Computed values

the gas-phase reaction SnCl3(NHtBu) → SnCl3(NH2) + Me2C=CH2 | ωB97M-V//PBE0-D3(BJ) (remark: not checked against measurements) | ΔH‡_298K for a single step: 271.0 kJ/mol | G_TS − G_reactants at 298 K and 1 bar, single step: 266 kJ/mol | G_TS − G_reactants at 500 K and 1 bar, single step: 263 kJ/mol | G_TS − G_reactants at 700 K and 1 bar, single step: 261 kJ/mol
the gas-phase reaction WF6 + H2O → WF5(OH) + HF | ωB97M-V//PBE0-D3(BJ) (remark: not checked against measurements; the barrier from the reactants' complex may be much higher) | enthalpy of activation, ΔH‡, at T = 298 K for a single step, with separated reactants as the zero of enthalpy: 68.8 kJ/mol | one-step Gibbs free energy barrier at 298 K and 1 bar relative to the separated reactants: 111 kJ/mol | one-step Gibbs free energy barrier at 500 K and 1 bar relative to the separated reactants: 141 kJ/mol | one-step Gibbs free energy barrier at 700 K and 1 bar relative to the separated reactants: 170 kJ/mol
the gas-phase insertion SiH3CH3 + SiH2 → CH3SiH2SiH3 | PW6B95-D3(BJ)//ωB97X-D3(BJ) (remark: the same calculation in ωB97M-V missed its lab check on activation energies) | 298 K activation enthalpy for the singlet channel measured from the separated-reactant asymptote: -68.8 kJ/mol
the gas-phase reaction Hf(CH3O)3Cp + cyclo[OSiH2OSiH2OSiH2] → Hf(OSiH2OSiH2OSiH2OCH3)(CH3O)2Cp, second reactant: a molecular model of a siloxane ring of three Si; surface modeled: silica | PW6B95-D3(BJ)//ωB97X-D3(BJ) (remark: not checked against measurements) | 298 K activation enthalpy for the singlet channel measured from the separated-reactant asymptote: -41.5 kJ/mol
the gas-phase reaction GaH2(vinyl) → GaH + C2H4 | CCSD(T)//PBE0-D3(BJ) (remark: not checked against measurements) | ΔH‡_298K for a single step: 253.3 kJ/mol
gas-phase reaction Hf(CH3O)(MeCp)2(CH3) + Si(NH2)4 → Hf(NHSi(NH2)3)(CH3O)(MeCp)2 + CH4, second reactant: a molecular model of an amino group; surface modeled: silicon nitride | PW6B95-D3(BJ)//ωB97X-D3(BJ) (remark: not checked against measurements) | 298 K activation enthalpy for the singlet channel measured from the separated-reactant asymptote: 67.4 kJ/mol
the gas-phase protolysis AlCl3 + HCOOH → Al(HCOO)Cl2 + HCl | CCSD(T)//ωB97X-D3(BJ) (remark: the same calculation in ωB97M-V missed its lab check on activation energies) | 298 K activation enthalpy for the singlet channel measured from the separated-reactant asymptote: -27.5 kJ/mol
the gas-phase reaction Ir(EtCp)(chd) + H2 → IrH(chd) + EtCpH, chd: 1,3-cyclohexadiene | CCSD(T)//PBE0-D3(BJ) (remark: not checked against measurements; the saddle lies below the separated products; oxidative addition wasn't searched) | enthalpy of activation, ΔH‡, at T = 298 K for a single step, with separated reactants as the zero of enthalpy: 159.1 kJ/mol
gas-phase reaction GaCl2(NEtMe) → GaHCl2 + MeN=CHMe | PBE0-D3(BJ) (remark: not checked against measurements) | ΔH‡_298K for a single step: 158.8 kJ/mol | Δ‡S (one step, 298 K, 1 bar): -14 J/(mol K)
the gas-phase reaction PBr3 + H2O → PBr2(OH) + HBr | PBE0-D3(BJ) (remark: not checked against measurements; the barrier from the reactants' complex may be much higher) | enthalpy of activation, ΔH‡, at T = 298 K for a single step, with separated reactants as the zero of enthalpy: 167.8 kJ/mol | ΔS_act at 298 K, 1 bar (one step, reactants at infinite separation): -141 J/(mol K)
the gas-phase ligand exchange MoOCl4 + SiH(CH3)3 → MoH(O)Cl3 + SiCl(CH3)3 | r2SCAN-D4//ωB97X-D3(BJ) (remark: not checked against measurements) | 298 K activation enthalpy for the singlet channel measured from the separated-reactant asymptote: 50.7 kJ/mol
gas-phase ligand exchange Ru(C2H5)Cp(CO)2 + AlCl3 → RuCpCl(CO)2 + Al(C2H5)Cl2 | PBE0-D3(BJ)//ωB97X-D3(BJ) (remark: not checked against measurements; the saddle lies below the separated products) | 298 K activation enthalpy for the singlet channel measured from the separated-reactant asymptote: 32.4 kJ/mol
IrH(CO)4 + Si2H6 → Ir(SiH3)(CO)4 + SiH4 (silylation, gas phase) | PW6B95-D3(BJ)//ωB97X-D3(BJ) (remark: not checked against measurements) | 298 K activation enthalpy for the singlet channel measured from the separated-reactant asymptote: 223.4 kJ/mol
gas-phase reaction Ti(OtBu)4 → Ti(OH)(OtBu)3 + Me2C=CH2 | ωB97M-V//PBE0-D3(BJ) (remark: not checked against measurements) | ΔH‡_298K for a single step: 221.8 kJ/mol | G_TS − G_reactants at 298 K and 1 bar, single step: 220 kJ/mol | G_TS − G_reactants at 500 K and 1 bar, single step: 218 kJ/mol | G_TS − G_reactants at 700 K and 1 bar, single step: 216 kJ/mol
the gas-phase reaction InMe2Cl + NH3 → InMeCl(NH2) + CH4 | CCSD(T)//PBE0-D3(BJ) (remark: not checked against measurements; the barrier from the reactants' complex may be much higher) | enthalpy of activation, ΔH‡, at T = 298 K for a single step, with separated reactants as the zero of enthalpy: 88.5 kJ/mol
bimolecular gas-phase abstraction step SiH3 + SiH2I2 → SiH3I + SiH2I | r2SCAN-D4//ωB97X-D3(BJ) (remark: the same calculation in ωB97M-V missed its lab check on activation energies) | ΔH‡(298 K) relative to separated reactants on the doublet surface: 12.4 kJ/mol
gas-phase reaction Hf(CH3O)(MeCp)2(CH3) + SiH3OH → Hf(OSiH3)(CH3O)(MeCp)(CH3) + MeCpH, second reactant: a molecular model of a lone silanol, in its smallest model; surface modeled: silica; MeCpH: 1-methylcyclopentadiene | PBE0-D3(BJ)//ωB97X-D3(BJ) (remark: not checked against measurements) | 298 K activation enthalpy for the singlet channel measured from the separated-reactant asymptote: 43.1 kJ/mol
the gas-phase reaction WOBr4 + H2 → W(O)HBr3 + HBr | r2SCAN-D4//PBE0-D3(BJ) (remark: not checked against measurements) | enthalpy of activation, ΔH‡, at T = 298 K for a single step, with separated reactants as the zero of enthalpy: 100.9 kJ/mol
gas-phase reaction WO(NMe2)4 → W(O)H(NMe2)3 + MeN=CH2 | PBE0-D3(BJ) (remark: not checked against measurements) | ΔH‡_298K for a single step: 169.0 kJ/mol | Δ‡S (one step, 298 K, 1 bar): -23 J/(mol K)
gas-phase reaction AsH3 + H2O → AsH2(OH) + H2 | PBE0-D3(BJ) (remark: not checked against measurements; the barrier from the reactants' complex may be much higher) | enthalpy of activation, ΔH‡, at T = 298 K for a single step, with separated reactants as the zero of enthalpy: 232.7 kJ/mol | ΔS_act at 298 K, 1 bar (one step, reactants at infinite separation): -133 J/(mol K)
gas-phase reaction InMe2(nBu) → InHMe2 + C4H8, C4H8: 1-butene | r2SCAN-D4//PBE0-D3(BJ) (remark: not checked against measurements) | ΔH‡_298K for a single step: 123.8 kJ/mol
gas-phase reaction Al(CH3)ClI → AlI + CH3Cl | optB88-vdW//PBE0-D3(BJ) (remark: the same calculation in ωB97M-V missed its lab check on main-group barriers) | activation enthalpy ΔH‡ at 298 K, one step: 368.1 kJ/mol
gas-phase formation of Ti(NH2NH)F3 and HF from TiF4 and N2H4 by protonolysis | PBE0-D3(BJ)//ωB97X-D3(BJ) (remark: the same calculation in ωB97M-V missed its lab check on activation energies; the saddle lies below the separated products) | 298 K activation enthalpy for the singlet channel measured from the separated-reactant asymptote: 28.5 kJ/mol
gas-phase reaction ZnEt2 + NH3 → ZnEt(NH2) + C2H6 | CCSD(T)//PBE0-D3(BJ) (remark: not checked against measurements; the barrier from the reactants' complex may be much higher) | enthalpy of activation, ΔH‡, at T = 298 K for a single step, with separated reactants as the zero of enthalpy: 104.4 kJ/mol
the gas-phase reaction TaCl4(OEt) → TaCl4(OH) + C2H4 | ωB97M-V//PBE0-D3(BJ) (remark: not checked against measurements) | ΔH‡_298K for a single step: 196.1 kJ/mol | G_TS − G_reactants at 298 K and 1 bar, single step: 195 kJ/mol | G_TS − G_reactants at 500 K and 1 bar, single step: 193 kJ/mol | G_TS − G_reactants at 700 K and 1 bar, single step: 191 kJ/mol
gas-phase reaction TiCl4 + HF → TiFCl3 + HCl | ωB97M-V//PBE0-D3(BJ) (remark: not checked against measurements; the barrier from the reactants' complex may be much higher) | enthalpy of activation, ΔH‡, at T = 298 K for a single step, with separated reactants as the zero of enthalpy: 32.4 kJ/mol | one-step Gibbs free energy barrier at 298 K and 1 bar relative to the separated reactants: 71 kJ/mol | one-step Gibbs free energy barrier at 500 K and 1 bar relative to the separated reactants: 97 kJ/mol | one-step Gibbs free energy barrier at 700 K and 1 bar relative to the separated reactants: 124 kJ/mol
gas-phase reaction W(NEtMe)5 → W(NHMe)(NEtMe)4 + C2H4 | r2SCAN-D4//PBE0-D3(BJ) (remark: not checked against measurements) | ΔH‡_298K for a single step: 223.5 kJ/mol
gas-phase reaction Ge2H6 + H2O → GeH2(GeH3)(OH) + H2 | ωB97M-V//PBE0-D3(BJ) (remark: not checked against measurements; the barrier from the reactants' complex may be much higher) | enthalpy of activation, ΔH‡, at T = 298 K for a single step, with separated reactants as the zero of enthalpy: 199.5 kJ/mol | one-step Gibbs free energy barrier at 298 K and 1 bar relative to the separated reactants: 237 kJ/mol | one-step Gibbs free energy barrier at 500 K and 1 bar relative to the separated reactants: 263 kJ/mol | one-step Gibbs free energy barrier at 700 K and 1 bar relative to the separated reactants: 288 kJ/mol
gas-phase reaction SnH3Cl → SnH2 + HCl | PBE0-D3(BJ) (remark: not checked against measurements) | ΔH‡_298K for a single step: 187.7 kJ/mol | Δ‡S (one step, 298 K, 1 bar): 14 J/(mol K)
gas-phase protolysis Pt(CH3)2(cod) + HCl → Pt(CH3)(cod)Cl + CH4, cod: 1,5-cyclooctadiene | PW6B95-D3(BJ)//ωB97X-D3(BJ) (remark: the same calculation in ωB97M-V missed its lab check on activation energies) | 298 K activation enthalpy for the singlet channel measured from the separated-reactant asymptote: 43.2 kJ/mol
the gas-phase reaction Hf(nPr)(OMe)3 → HfH(OMe)3 + propene | PBE0-D3(BJ) (remark: not checked against measurements) | ΔH‡_298K for a single step: 138.2 kJ/mol | Δ‡S (one step, 298 K, 1 bar): -10 J/(mol K)
gas-phase oxygen atom transfer reaction WOCl4 + CO → WCl4 + CO2 | ωB97M-V//ωB97X-D3(BJ) (remark: this method missed its lab check on activation energies; part of the path wasn't followed, so the barrier may be higher; a far lower saddle may exist; strong spin-orbit coupling is left out) | 298 K activation enthalpy for the singlet channel measured from the separated-reactant asymptote: 166.5 kJ/mol